La substituting for U in UNi2Ge2 (space group I4/mmm) (1 in 6) was studied in r2SCAN, where its N(E) within ~0.4 eV of EF equals 0.721 states/eV per atom, its spin polarization P close to the Fermi level equals 2.99 %, its total spin moment ms of the cell equals 1.783 μ_B and its largest atomic spin magnetic moment equals 2.291 μ_B.
A neutral B vacancy in Ba2CaPt7B2 (space group C2/m) (36-atom cell) was studied in r2SCAN, where its N(E) within ~0.4 eV of EF equals 0.298 states/eV per atom.
A neutral Sr vacancy (site 2 of 5) in Sr14CaMg (space group P4/mmm) (32-atom cell) was studied in PBEsol, where its N(E) within ~0.4 eV of EF equals 1.313 states/eV per atom.
Within vdW-DF-cx, Hf2ZrTi3In2 (space group Fmmm) is found to have a N(E) within ~0.4 eV of EF of 1.143 states/eV per atom.
Within HISS, V_{Ni}× (site 3 of 7) in CoNi7Ge4 (space group Pm) (calculated in a cell of 24 atoms) is found to have a N(E) within ~0.4 eV of EF of 0.285 states/eV per atom.
Co_{Ir} (site 1 of 2) in Sc4Ir3Ni (space group I4/mmm) (1/12 substitution) was studied in HSE06, where its N(E) within ~0.4 eV of EF equals 0.321 states/eV per atom.
Within rev-vdW-DF2, a neutral Ta vacancy in TaWSe3Te (space group P-6m2) (36-atom cell) is found to have a N(E) within ~0.4 eV of EF of 0.379 states/eV per atom.
A neutral Sb vacancy in Ti10Al3Sb3 (space group P-62m) (32-atom cell) was studied in r2SCAN+SOC, where its N(E) within ~0.4 eV of EF equals 0.924 states/eV per atom.
Within GAM, Mg3AgIn12 (space group P4/mmm) is found to have a N(E) within ~0.4 eV of EF of 0.432 states/eV per atom.
PdAu3Cu3Sn5 (space group Cm) was studied in r2SCAN, where its N(E) within ~0.4 eV of EF equals 0.360 states/eV per atom.
Al_{Co} (site 2 of 4) in Co3Cu (space group P-6m2) (doped with 16.7% aluminum) was studied in MS-B86bl, where its N(E) within ~0.4 eV of EF equals 0.672 states/eV per atom and its largest atomic spin magnetic moment equals 1.866 μ_B.
V_{As}× in YCu2As2 (space group P-3m1) (calculated in a cell of 30 atoms) was studied in r2SCAN, where its N(E) within ~0.4 eV of EF equals 0.344 states/eV per atom.
Within PBEsol, Nb_{Ru}× in NbRuFePt (space group Pmmm) (calculated in a cell of 32 atoms) is found to have a N(E) within ~0.4 eV of EF of 0.871 states/eV per atom, a spin polarization P close to the Fermi level of -18.70 %, a total spin moment ms of the cell of 11.84 μ_B and a largest atomic spin magnetic moment of 1.772 μ_B.
Within HSE06, Nb_{In} in D019 Ti3In (space group P63/mmc) (1/6 substitution) is found to have a N(E) within ~0.4 eV of EF of 0.685 states/eV per atom.
Sb_{Mo} in MoP (space group P3m1) (1/18 substitution) was studied in HSE12, where its N(E) within ~0.4 eV of EF equals 0.284 states/eV per atom.
Within HISS, V_{Pt}× in YPtPdIn (space group P-3m1) (calculated in a cell of 32 atoms) is found to have a N(E) within ~0.4 eV of EF of 0.451 states/eV per atom.
Within LDA, V_{Co}× in NpCo2 (space group Fd-3m) (calculated in a cell of 24 atoms) is found to have a N(E) within ~0.4 eV of EF of 2.173 states/eV per atom, a spin polarization P close to the Fermi level of 18.29 %, a total spin moment ms of the cell of 10.73 μ_B and a largest atomic spin magnetic moment of 1.892 μ_B.
V_{Sb}× (4-fold site) in BaAgCuSb2 (space group P4/nmm) (calculated in a cell of 30 atoms) was studied in HSE06, where its N(E) within ~0.4 eV of EF equals 0.268 states/eV per atom.
Within r2SCAN, NiPd2Si4 (space group C2/m) is found to have a N(E) within ~0.4 eV of EF of 0.294 states/eV per atom and an E_mix (ref. Pd3Si4 and Ni3Si4, both C2/m) of 3.997 meV atom⁻¹.
Within LDA, V_{La}× in LaYGa2Al2 (space group P-3m1) (calculated in a cell of 24 atoms) is found to have a N(E) within ~0.4 eV of EF of 0.595 states/eV per atom.
Within r2SCAN, Ni6ZnAl8 (space group R-3) is found to have a N(E) within ~0.4 eV of EF of 0.302 states/eV per atom.
Within r2SCAN+SOC, LaIr2Al3 (space group Cmcm) is found to have a N(E) within ~0.4 eV of EF of 0.444 states/eV per atom.
Within AM05, B_{N} (next to 3 Hf and 3 Zr) in HfZrNbN2 (space group R3m) (doped with 12.5% boron) is found to have a N(E) within ~0.4 eV of EF of 0.386 states/eV per atom.
K_{Ba} in BaAg6P2 (space group P4/mmm) (1/4 substitution) was studied in SG4, where its N(E) within ~0.4 eV of EF equals 0.317 states/eV per atom.
Cd_{Zr} in CrB-type ZrSi (doped with 12.5% cadmium) was studied in vdW-DF2, where its N(E) within ~0.4 eV of EF equals 0.464 states/eV per atom.
Y4Ni6TlInGe8 (space group I-42m) was studied in r2SCAN+rVV10, where its N(E) within ~0.4 eV of EF equals 0.357 states/eV per atom and its E_mix (ref. Y2Ni3TlGe4 and Y2Ni3InGe4, both P-4m2) equals 0.263 meV atom⁻¹.
Within PBEsol, TaNb14Sn (space group P4/mmm) is found to have a N(E) within ~0.4 eV of EF of 1.130 states/eV per atom.
B substituting for Te (site 2 of 2) in mitrofanovite Pt3Te4 (space group R-3m) (1 in 16) was studied in PBEsol, where its N(E) within ~0.4 eV of EF equals 0.354 states/eV per atom.
V_{Sb}× (site 1 of 2) in Ca8Sb5Te (space group I-4) (calculated in a cell of 28 atoms) was studied in r2SCAN (remark: doubtful: the average over energy may be far from the value at the Fermi level itself, and can even change the other way), where its N(E) within ~0.4 eV of EF equals 0.103 states/eV per atom.
Within PBEsol, a neutral As-on-Nb antisite (site 2 of 2) in Nb4AlC2As (space group P-6m2) (32-atom cell) is found to have a N(E) within ~0.4 eV of EF of 0.399 states/eV per atom.
Ta_{Mo} in Ti2WMoC3 (space group P1) (1/4 substitution) was studied in PBEsol, where its N(E) within ~0.4 eV of EF equals 0.358 states/eV per atom.
Within PBEsol, MnAg8Cu2 (space group C2/m) is found to have a N(E) within ~0.4 eV of EF of 0.322 states/eV per atom, a spin polarization P close to the Fermi level of -14.36 % and a largest atomic spin magnetic moment of 4.058 μ_B.